Simulation summary

Q: What does MACE-MPA-0 (machine-learned potential) give for Ti3Mo2 in R-3m (+1% biaxial strain in the (0001) plane)?
A: The energy relative to the unstrained structure is 2.393 meV per atom and the half-trace of the in-plane stress tensor (compression negative) is 2.405 GPa.

Task: estimate the PBEsol result for ZnTe (zinc telluride) in P6422 (+0.75% uniaxial strain along [0001]).
Answer: energy relative to the unstrained structure 0.298 meV per atom and uniaxial normal stress (compression negative) 0.508 GPa

Task: estimate the optB88-vdW result for Al3InPAs3 in Pmm2 (-1% uniaxial strain along [010]).
Answer: energy relative to the unstrained structure 0.778 meV per atom and uniaxial normal stress (compression negative) -1.033 GPa

Task: estimate the MACE-MPA-0 (machine-learned potential) result for CoPt2Al4 in R-3m (+2.4% biaxial strain in the (0001) plane).
Answer: energy relative to the unstrained structure 15.47 meV per atom and half-trace of the in-plane stress tensor (compression negative) 6.721 GPa